Computed values

| Compound | Symmetry | Case | Theory | Remark | Result |
|---|---|---|---|---|---|
| orthorhombic ordered InP0.4Sb0.6 | Immm | (010) face, 8.7 Å thick film | DFT-LDA | - | DOS near E_F (about ±0.2 eV) 0.658 states/eV per atom |
| tetragonal LaTi2Ga4 | I4/mmm | - | DFT (PBEsol) | - | DOS near E_F (about ±0.2 eV) 0.869 states/eV per atom; G_VRH 27.47 GPa; VRH-averaged elastic modulus E 75.18 GPa; elastic tensor component C11 174.2 GPa; elastic tensor component C12 75.48 GPa; elastic tensor component C13 53.90 GPa |
| orthorhombic Sc2Pt2Ga | Immm | (100) face, 6.3 Å thick film | HISS+SOC | - | DOS near E_F (about ±0.2 eV) 0.522 states/eV per atom |
| cubic WRh3 | Pm-3m | (111) face, 11.0 Å thick film | vdW-DF3-opt2 | - | DOS near E_F (about ±0.2 eV) 0.780 states/eV per atom |
| Nb8Pt | - | (110) thin film, thickness ≈ 14 Å | SOGGA | - | DOS near E_F (about ±0.2 eV) 1.050 states/eV per atom |
| hexagonal SrGa5 | P6/mmm | (11-20) face, 11.4 Å thick film | optB88-vdW | doubtful | DOS near E_F (about ±0.2 eV) 0.510 states/eV per atom |
| Pt4NiAu | P4/mmm | - | HSEsol | - | DOS near E_F (about ±0.2 eV) 0.471 states/eV per atom; largest single-site spin moment (m_max) 1.292 Bohr magnetons |
| cubic ZrAuZn2 | F-43m | (110) face, 11.4 Å thick film | r2SCAN meta-GGA | - | DOS near E_F (about ±0.2 eV) 0.342 states/eV per atom |
| NiCu2Al3 | P4/mmm | (101) surface, 11.2 Å film | DFT (PBEsol) | - | DOS near E_F (about ±0.2 eV) 0.343 states/eV per atom |
| tetragonal NbCo3Al2 | P4/mmm | (101) face, 10.6 Å thick film | r2SCAN meta-GGA | - | DOS near E_F (about ±0.2 eV) 0.594 states/eV per atom |
| Mo2CoB2 | - | (100) thin film, thickness ≈ 11 Å | HSE06 hybrid DFT | - | DOS near E_F (about ±0.2 eV) 0.448 states/eV per atom |
| tetragonal Zr4PtCu | P4/mmm | - | r2SCAN+SOC | - | DOS near E_F (about ±0.2 eV) 0.608 states/eV per atom |
| orthorhombic ordered Hf0.5Ti0.5NbO4 | Imm2 | (100) face, 10.1 Å thick film | DFT (PBEsol) | - | DOS near E_F (about ±0.2 eV) 0.464 states/eV per atom |
| orthorhombic ScWO4 | Cmmm | (010) face, 3.5 Å thick film | HSE06 hybrid DFT | - | DOS near E_F (about ±0.2 eV) 0.312 states/eV per atom |
| Sr3In2Sn2 | Immm | (100) surface, 11.4 Å film | HSE06 hybrid DFT | - | DOS near E_F (about ±0.2 eV) 0.638 states/eV per atom |
| tetragonal Ti5CN4 | I4/mmm | (110) face, 8.4 Å thick film | r2SCAN+rVV10 | - | DOS near E_F (about ±0.2 eV) 0.388 states/eV per atom |
| tetragonal Mg5PdCu4 | P4/mmm | (110) face, 6.6 Å thick film | HSE06 hybrid DFT | - | DOS near E_F (about ±0.2 eV) 0.324 states/eV per atom |
| SrMgPd2 | R-3m | (11-20) surface, 9.0 Å film | HSE03 | doubtful | DOS near E_F (about ±0.2 eV) 0.358 states/eV per atom |
| tetragonal Y5NiSe4 | I4/m | (001) face, 11.4 Å thick film | HSE06 hybrid DFT | doubtful: the average over energy may be far from the value at the Fermi level itself, and can even change the other way | DOS near E_F (about ±0.2 eV) 0.596 states/eV per atom |
| CrB-type VB | - | (100) face, 9.0 Å thick film | LDA (VWN) | - | DOS near E_F (about ±0.2 eV) 0.697 states/eV per atom |
| tetragonal Ta3MnRu2 | P4/mmm | - | HSE06 hybrid DFT | - | DOS near E_F (about ±0.2 eV) 0.631 states/eV per atom |
| cubic Sc2CoGa | Fm-3m | (110) face, 6.8 Å thick film | r2SCAN meta-GGA | not the ground state | DOS near E_F (about ±0.2 eV) 0.643 states/eV per atom; DOS spin polarization near E_F 0.48 %; largest single-site spin moment (m_max) 1.645 Bohr magnetons |
| MgYAl | - | (10-10) film, about 9 Å thick | r2SCAN meta-GGA | - | DOS near E_F (about ±0.2 eV) 0.939 states/eV per atom |
| tetragonal Rh3Pd | I4/mmm | (100) face, 3.8 Å thick film | r2SCAN+rVV10 | - | DOS near E_F (about ±0.2 eV) 2.175 states/eV per atom |